{"formula": "LaIr3Si2 (lanthanum iridium silicide)", "sg": "P6/mmm, No. 191", "case": "(0001) plane strained biaxially by -1%", "xc": "DFT (PBE)", "remark": "doubtful", "density of electronic states g(E) within roughly 0.2 eV on either side of the Fermi level [states/eV per atom]": 0.335}
{"formula": "NiGeAs", "sg": "F-43m, No. 216", "xc": "DFT (PBEsol)", "density of electronic states g(E) within roughly 0.2 eV on either side of the Fermi level [states/eV per atom]": 0.588, "average electron speed at the Fermi level [10⁵ m/s]": 6.125}
{"formula": "Mn2NiCd intermetallic", "sg": "P4/mmm, No. 123", "xc": "vdW-DF2", "density of electronic states g(E) within roughly 0.2 eV on either side of the Fermi level [states/eV per atom]": 0.770, "average electron speed at the Fermi level [10⁵ m/s]": 3.542, "spin polarisation of the electronic states near the Fermi level [%]": -52.38, "highest spin moment of any atom [Bohr magnetons]": 3.614}
{"formula": "Fe6PtAu intermetallic", "sg": "P4/mmm, No. 123", "case": "[110] axis strained uniaxially by -0.75%", "xc": "DFT (PBEsol)", "density of electronic states g(E) within roughly 0.2 eV on either side of the Fermi level [states/eV per atom]": 0.993, "spin polarisation of the electronic states near the Fermi level [%]": -58.79, "highest spin moment of any atom [Bohr magnetons]": 2.655, "ΔE vs. the undeformed cell [meV per atom]": 0.445, "uniaxial tensile stress (negative in compression) [GPa]": -1.436}